Calculated properties

Formula	Space group	lab value	Functional	Result
triclinic Sr3 Te5 W1	P-1, triclinic	-	r²SCAN	calculated energy band gap 0.0 eV
monoclinic Fe1 O6 Sn1 Ti1	P2, monoclinic	-	r2SCAN+U+rVV10	crystal density 5.07 g/cm³; formation energy with respect to competing phases 74 meV/atom
cubic Al1 Ba1 O6 Ru1 Sr1	F-43m, cubic	-	HSE06	maximum local magnetic moment 1.58 μ_B; magnetic polarization J 0.00 T; FM stabilisation energy against the most favourable competing order -43 meV per magnetic atom
monoclinic Br1 Cu4 I3	Cm, monoclinic	-	the RPA on formation and cohesion (on r2SCAN's orbitals)	cohesive energy in the random-phase approximation 2.50 eV atom⁻¹; E_f (RPA) -0.29 eV atom⁻¹
monoclinic La1 Mo1 N3	C2/c, monoclinic	-	a fit to the RPA's screening (on r2SCAN's bands)	screening parameter 1.34 Å⁻¹
trigonal Ba1 Fe4 O7	P-31c, trigonal	-	r2SCAN+U	shear modulus 56 GPa; Young's modulus E 148 GPa
orthorhombic As1 Ba3 Bi1	Cmcm, orthorhombic	-	r²SCAN	clamped-ion permittivity ε∞ computed with the r2SCAN functional 8.67
SrLaMo	I4/mmm	-	r²SCAN	crystal density 5.63 g/cm³; formation energy with respect to competing phases 346 meV/atom; cohesive energy Ec 3.44 eV atom⁻¹; N(EF) 0.71 per eV per atom
Tl4O(CO3)	P21/m	-	r²SCAN	mean atomic volume 21 Å³ per atom
cubic Ag3 Sb1	Pm-3m, cubic	-	r2SCAN+rVV10	magnetic moment 0.0 Bohr magnetons per atom
rhombohedral In1 Na1 S2	R-3m, rhombohedral	-	DD-RSH-CAM with spin-orbit coupling	calculated DD-RSH-CAM minimum direct gap minus fundamental gap 0.23 eV
tetragonal Bi1 In1 Nb3	P4/nmm, tetragonal	-	r2SCAN+rVV10	mean atomic volume 21 Å³ per atom
trigonal As3 Hf4 Li1	P-31m, trigonal	-	r²SCAN	magnetic moment 0.0 Bohr magnetons per atom
rhombohedral Mo1 N2 Zn1	R3m, rhombohedral	-	r²SCAN	crystal density 8.01 g/cm³; formation energy with respect to competing phases 22 meV/atom; cohesive energy Ec 4.59 eV atom⁻¹
hexagonal In1 N5 Zr3	P63/mmc, hexagonal	-	r²SCAN	magnetic moment 0.0 Bohr magnetons per atom
orthorhombic Fe2O3 (iron(III) oxide)	Pna21, orthorhombic	Fe2O3 (hematite, R-3c): density 5.12 g/cm³	r2SCAN+U	crystal density 4.97 g/cm³; formation energy with respect to competing phases 34 meV/atom